Simulation summary

MoPt6Pd [P4/mmm] / r²SCAN / V/N 15.2 Å³/atom
Y2HfP3 [P-3m1], Sr substituting for Y, 1 in 8 / MACE-MPA-0 (machine-learned potential) / substitutional energy 1.51 eV
Al2Ni2PtRu [P4mm], (110) facet, slab thickness = 9.9 Å / r²SCAN+rVV10 / surface energy per unit area 2.27 J/m2
AsCNTi3 [P-3m1], neutral nitrogen on the arsenic site, 48-atom simulation cell / r²SCAN+SOC / electronic density of states near the Fermi level (within about 0.4 eV) 0.381 states/eV per atom
CrN5Nb4 [I4/m], (100) facet, slab thickness = 13.7 Å / PBEsol+DMFT / max. long-lived d moment (PM state) 1.309 μ_B / maximum instantaneous local moment of a d shell 2.268 μ_B / ratio of the quasiparticle effective mass to the band mass 2.045
AlMgPt2 [I4/mmm], (100) facet, slab thickness = 6.1 Å / HSE06 (remark: doubtful: it includes the strain energy of another functional's geometry) / surface energy per unit area 1.57 J/m2
Mo2V3W3 [Immm], (010) facet, slab thickness = 6.5 Å / r²SCAN / work function 4.83 eV
AlCTi3 [R-3m] / HSE03 / electronic density of states near the Fermi level (within about 0.4 eV) 0.514 states/eV per atom
CoNi2Si3 [P21/m] / BEEF-vdW / formation energy -0.44 eV per atom
Y2Zn3 [Cmcm] / PET-MAD-S 1.6 (machine-learned potential) / formation energy -0.43 eV per atom
MoP3TaW [P-6m2], tantalum-site zirconium (site 1 of 2), 1 in every 6 substituted / HSE06 / electronic density of states near the Fermi level (within about 0.4 eV) 0.347 states/eV per atom
ordered Mg0.75Zn0.25Se [P-43m], selenium-site tellurium, doped with 25% tellurium / HSE06 / unit cell dimension a 6.015 Å / mean dopant-site bond length (CN = 4) 2.710 Å / relative variation of the volume per atom 6.412 %